[r2SCAN] SrCa2Ti2O7 (space group Cmc21), (100) surface: ionization potential (IP) = 4.66 eV
[r2SCAN] KAgS (space group Pnma), (100) surface plane: ionization potential (IP) = 4.05 eV
[r2SCAN] Sr2MgWO6 (space group C2/m), (31-1) surface plane: ionization potential (IP) = 6.03 eV
[r2SCAN] Ca4CdO5 (space group I4/m), (001) surface: ionization potential (IP) = 4.40 eV
[r2SCAN] Ca2ScGaO5 (space group Ima2), (010) surface plane: ionization potential (IP) = 6.10 eV
[r2SCAN] Mg2NbN3 (space group P21/c), (10-1) surface: ionization potential (IP) = 4.58 eV
[r²SCAN+rVV10] Rb2Pb2Te3 (space group C2/c), (20-1) surface plane: ionization potential (IP) = 3.90 eV
[r²SCAN+rVV10] thorium brannerite (ThTi2O6), (20-1) surface plane: ionization potential (IP) = 7.58 eV
[r²SCAN+rVV10] BiSnTe3 (space group P-31m), (0001) surface plane: ionization potential (IP) = 5.14 eV
[r²SCAN+rVV10] ZnAl2S4 (space group I-4), (100) surface: ionization potential (IP) = 6.59 eV
[r²SCAN+rVV10] Sm2Te3 (space group Immm), (011) surface plane (remark: 4f levels left out): ionization potential (IP) = 5.58 eV
[r²SCAN+rVV10] K2MgSnTe4 (space group I-42m), (100) surface: ionization potential (IP) = 5.73 eV